| Formula | Symmetry | Case | Theory | Remark | Result |
|---|---|---|---|---|---|
| cubic Y2O3 | - | pair made of interstitial H and a N atom occupying an O lattice site, charge +1, spin 1/2, about C1 symmetry, nucleus: Y with 5 O at 2.19 to 2.29 Å, 1 H at 2.43 Å and 1 N at 2.44 Å, 2.44 Å from the atom with the most spin | hybrid DFT (HSE06) | this charge is never the stable one; the isotropic part lacks core polarization | ⁸⁹Y principal hyperfine coupling constant (smallest in magnitude) -11.1 MHz; yttrium-89 principal hyperfine coupling of intermediate magnitude -11.4 MHz; ⁸⁹Y HFC principal value (largest in magnitude) -34.9 MHz |
| hydroxylated α-Al2O3(0001), with 15.3 bridging OH per nm² | - | reaction O-SiH3* + H2O → O-SiH2(OH)* + H2 (co-reactant's ligand exchange; following O-H* + SiH3(NiPr2) → O-SiH3* + HNiPr2; the grafted Si is bonded to one O of the surface), periodic cell with a 1.37 nm² cross section | HSE06-D3(BJ)//r2SCAN+rVV10 | not checked against measurements | pre-reaction adsorption energy (negative = energetically favorable) -0.63 eV; energy of reaction ΔE_r (reactants and products both separated) -1.08 eV; energy of the adsorbed products relative to the separated reactants, prior to desorption -1.17 eV; energy change on desorption of the product molecule (adsorbed → gas) 0.10 eV |
| amorphous indium gallium oxide with an atomic In:Ga ratio of 1:5 | - | O atom (bonded to 1 In and 2 Ga; 1.97 Å from the defect) at an O vacancy (charge +2; the missing O was bonded to 3 Ga; nearest metals Ga at 2.1 Å, Ga at 2.3 Å, Ga at 2.7 Å, Ga at 2.7 Å and Ga at 3.8 Å) | HSE06 on r2SCAN geometries | such values missed their lab check; a learned potential made the glass | ¹⁷O C_Q 5.22 MHz |
| amorphous In-Ga-Zn-O (In:Ga:Zn = 1:2:1) | - | O atom (neighbours Ga at 1.85 Å (which has 4 O), Ga at 1.94 Å (5 O), In at 2.20 Å (6 O)), quenched sample no. 6, free of defects | r2SCAN ΔSCF | not checked against measurements; a learned potential made the glass | XPS chemical shift ΔE_b of the O 1s level relative to its mean in the defect-free film -0.26 eV |
| cubic ordered AlSb0.125As0.875 | F-43m | Te atom occupying an As lattice site, ordered alloy, 24g site with 4-fold Al coordination, mean Al distance 2.47 Å, growth regime giving the lowest formation energy, Te and As chemical potentials of -0.92 and -1.22 eV referenced to the elemental phases | r2SCAN with HSE06 band edges + a hydrogenic model with r2SCAN's band mass | not checked against measurements | defect formation energy at the valence band maximum (q = 0) 0.84 eV |
| amorphous In-Ga-Zn oxide (In:Ga:Zn = 2:1:3) | - | O atom (bonded to 1 In and 3 Zn; to 2 In and 2 Zn without the defect; 3.72 Å from the defect) at an O vacancy (charge 0; the missing O was bonded to 3 In and 1 Zn; nearest metals In at 2.2 Å, In at 2.3 Å, Zn at 2.4 Å, Zn at 3.2 Å and Zn at 3.2 Å) | HSE06 on r2SCAN geometries | such values missed their lab check; a learned potential made the glass; it may ionize in a larger cell; includes a lasting rearrangement of the glass | ¹⁷O C_Q -2.12 MHz |
| Ir(111) surface with a 1/4 ML (2×2) oxygen overlayer in fcc hollow sites | - | C atom (bonded to 3 F, and to O of the surface) of intact adsorbed CF3, areal coverage of 0.98 per square nanometer | r2SCAN+rVV10 | a bond of the surface opens | shortest C–F bond length 1.32 Å; max. C-F bond distance 1.46 Å; C–O bond length to the surface 1.27 Å; height h above the top non-H atom of the adsorbate-free slab 1.5 Å |
| amorphous indium gallium oxide with an atomic In:Ga ratio of 1:2 | - | O atom (neighbours Ga at 1.95 Å (which has 5 O), Ga at 1.99 Å (6 O), In at 2.13 Å (6 O), Ga at 2.34 Å (5 O); 2.4 Å from the defect) at interstitial H (charge -1; as H on metal; nearest metals Ga at 1.7 Å, Ga at 1.9 Å, In at 3.3 Å, Ga at 3.4 Å and Ga at 3.4 Å) | LAK on r2SCAN geometries | such values missed their lab check; a learned potential made the glass; usually not the lowest form at this charge | ¹⁷O C_Q 1.57 MHz; asymmetry η_Q of the quadrupole coupling tensor 0.52 |
| polar orthorhombic (Pca21) ZrO2 with V on 12.5% of the cation sites and N on 6.25% of the anion sites | - | stress-free, one quasi-random Zr28V4O60N4 cell | r2SCAN+rVV10 | the polar phase is strongly distorted; a more distorted form of the stress-free polar phase is lower | d_polar, anion average, referenced to fluorite sites 0.174 Å |
| hydrogen-terminated diamond(100) (2×1), a single H on every dimer atom | - | etch step (*C)2(*CH)CH + F2(g) → (*C)2CHF + *CHF (F2 breaking the C-C dimer bond), lateral cell area of 1.01 nm² | RPBE//r2SCAN+rVV10 | not checked against measurements | reaction energy relative to the separated reactants -1.24 eV; reaction energy from the separated reactants to the product, at the best site found -1.75 eV |
| bare Ru(10-10) | - | recoil ejection of Ru from the surface, kick 50° from the outward normal at a random open azimuth to the Ru atom, which has 8 Ru-Ru bonds to the surface and is outermost, 0.92 nm² cell at 0 K | DFT (r2SCAN) | this method missed its lab check on differences between elements' cohesive energies; r2SCAN probably overstates the slab's magnetism | unrelaxed binding energy of Ru (cost of removal as a neutral atom, all atoms fixed) 7.68 eV |
| amorphous indium zinc oxide with an atomic In:Zn ratio of 1:2 | - | In atom (bonded to 6 O at 2.08 to 2.31 Å), quenched sample no. 6, free of defects | DFT (r2SCAN) | such values missed their lab check, which had only other elements; a learned potential made the glass | C_Q(¹¹⁵In) -200 MHz; asymmetry η_Q of the quadrupole coupling tensor 0.86 |
| amorphous indium gallium oxide with an atomic In:Ga ratio of 2:1 | - | 12 non-hydroxyl O atoms (those within 4 Å of the defect) at interstitial H (charge +1; as a hydroxyl; nearest metals In at 2.5 Å, In at 2.5 Å, In at 2.8 Å, In at 3.0 Å and In at 3.1 Å) | DFT (r2SCAN) | not checked against measurements; a learned potential made the glass; without the cell's charged background, about 0.2 eV higher per unit of positive charge | site-averaged initial-state O 1s CLBE shift relative to the same sites without the defect 0.13 eV |
| SrO-terminated, hydroxylated and reconstructed tetragonal SrTiO3(001) surface with two-Sr-bridging OH and lattice OH, after exchanging 3.3 OH per nm² for Br | - | lateral cell area of 1.21 nm² | rev-vdW-DF2//r2SCAN+rVV10 | - | vacuum potential energy step change from the unmodified surface, relative to the deep-slab potential 2.75 eV |
| gas-phase abstraction reaction of Cl atoms with Nb(CH3O)5 to give Nb(CH3O)4(HCHO) and HCl | - | - | collision theory for hard spheres 5 Å across | not checked against measurements; no saddle was found, and the real rate may be far lower | log10 of the upper-bound bimolecular rate constant in cm³/(molecule·s) at 100 °C (high-pressure limit) -9.4; log10 of the upper-bound bimolecular rate constant in cm³/(molecule·s) at 200 °C (high-pressure limit) -9.4; log10 of the upper-bound bimolecular rate constant in cm³/(molecule·s) at 300 °C (high-pressure limit) -9.3; log10 of the upper-bound bimolecular rate constant in cm³/(molecule·s) at 400 °C (high-pressure limit) -9.3 |
| monolayer α-In2Se3-type Al2S2Se whose planes run S, Al, S, Al, Se from the bottom | - | AbCaB (6-fold/6-fold, centred middle anion) vs. polar phase with 4-fold metal at bottom, cell fixed at the polar one | DFT-PBEsol | not checked against measurements | total energy minus that of the polar structure 208.21 meV per 5-atom cell |
| the gas-phase protolysis MoI4 + HN(CH3)2 → Mo(N(CH3)2)I3 + HI | - | - | r2SCAN-D4//ωB97X-D3(BJ) | the same calculation in ωB97M-V missed its lab check on activation energies; the saddle lies below the separated products | activation enthalpy at 298 K relative to the separated reactants on the triplet surface 15.7 kJ mol⁻¹ |
| monoclinic ZrO2 | - | La atom occupying a Zr lattice site, M_tot = 1 μ_B at q = 0, M_tot = 0 μ_B at q = -1 | hybrid DFT (HSE06) | the same atoms are lower as another defect; from an extrapolated curve; such values missed their lab check | Franck–Condon energy E_FC in final charge state 0, from the ground-state geometry of initial charge state -1 1.12 eV; S_HR in charge state 0, from the geometry of charge state -1 29 |
| diamond-cubic Ge | Fd-3m | W on Ge's site, at the measured lattice, charge -1, spin 1/2, about D2d symmetry, nucleus: Ge with 4 Ge at 2.45 Å, 8.01 Å from the atom with the most spin, mean of 4 alike | hybrid DFT (HSE06) | the isotropic part lacks core polarization | isotropic hyperfine coupling A_iso of the ⁷³Ge nucleus -0.73 MHz; ⁷³Ge axial hyperfine parameter b (defined by A∥ = a + 2b) -0.07 MHz |
| TaN | P-6m2 | free-standing 1.3 nm thick (0001) film, 9 atomic layers, both faces Ta-terminated, with 6.7 O atoms/nm² adsorbed in an ordered layer on the top face, 300 K, current along [1-100] | DFT (r2SCAN) | not checked against measurements; a slightly lower magnetic state may exist | ballistic-limit G/W (chemical potential shift Δμ = -0.2 eV) 8.64 G₀/nm; ballistic-limit G/W (chemical potential shift Δμ = -0.1 eV) 8.53 G₀/nm; ballistic-limit G/W (chemical potential shift Δμ = +0.1 eV) 6.55 G₀/nm; ballistic-limit G/W (chemical potential shift Δμ = +0.2 eV) 5.40 G₀/nm |
| single Cd atom on freestanding 1T-ZrS2 monolayer with two S vacancies at nearest sites on opposite faces | - | at the energy maximum along the penetration reaction coordinate | r2SCAN+rVV10 | - | sheet distortion energy (E_dist) 0.60 eV |
| O-vacancy defect near the interface between SiO2 and Si(001) | - | 3.1 Å deep in the a-SiO2 layer measured from interface 2, bonded to 2 Si | DFT (r2SCAN) | one site in one model; the carrier is trapped on other atoms nearby; its rebonding leaves an atom further out short of a bond; the defect moves or rebonds away from this site; the same calculation in HSE06 missed its lab check | spacing of the (q/q−1) and (q+1/q) charge transition levels, U_eff = ε(q/q−1) − ε(q+1/q), at q = 0 3.84 eV |
| gas-phase dissociative electron attachment e⁻ + TeMe(OtBu) → TeMe⁻ + OtBu | - | - | ωB97M-V//ωB97X-D3(BJ) | not checked against measurements | thermochemical reaction threshold ΔE(0 K) 0.54 eV |
| reaction Mo(PhMe)2* → Mo(cyclo[C(CH2)CHCHCHCHCH])(PhMe)* + H* on Mo(110) precovered with 9.1 H per nm² | - | simulation cell of 1.75 nm² in the surface plane | optB88-vdW//rev-vdW-DF2 | the same calculation in rev-vdW-DF2 missed its lab check on clean surfaces' barriers | transition-state energy relative to the adsorbed reactant 0.36 eV; change in transition-state energy from the clean surface, with both energies relative to the gas 0.20 eV |